Calculated properties

the reaction tmm* → CH2C(CH)CH2* + H* on Mo/N-terminated β-Mo2N(001), tmm: trimethylenemethane by harmonic transition-state theory on optB88-vdW//rev-vdW-DF2 (remark: the same calculation in rev-vdW-DF2 missed its lab check on barriers; the program warned about an electronic state) => log10 of the rate constant of the forward reaction in s⁻¹ at 200 °C 7.0, log10 of the rate constant of the forward reaction in s⁻¹ at 300 °C 8.0, log10 of the rate constant of the forward reaction in s⁻¹ at 400 °C 8.7, log10 of the site-normalized backward rate constant in s⁻¹ at unit coverages, 300 °C 7.2
cleavage of adsorbed C2H5 into adsorbed CH3CH and one H adatom on the Si-terminated (021) face of TiSi2 in the C49 structure (lattice constants ordered a < c < b) by r²SCAN+rVV10//rev-vdW-DF2 (remark: not checked against measurements) => energy of reaction with all species adsorbed separately 0.48 eV
pair of neutral Si and Ba atoms in vacuum, lowest electronic state found, head-on collision, by centre-of-mass energy by scalar-relativistic LDA (remark: not checked against measurements) => apsis of the collision at 1000 eV 0.563 Å, apsis of the collision at 3000 eV 0.3788 Å
neutral complex [Zr(SO3)(OH)2(H2O)4] in water, dodecahedral, singlet, ligand bound by 2 O; ligand, in any protonation state: sulfite by B3LYP-D4/C-PCM with no outer waters => shortest Zr–O bond distance to the ligand 2.198 Å, longest bond length from Zr to the ligand's O 2.241 Å, minimum Zr–OH bond distance 2.029 Å, longest Zr–OH bond length 2.046 Å, r_min(Zr–O_water) 2.350 Å, longest Zr–O(H2O) bond 2.395 Å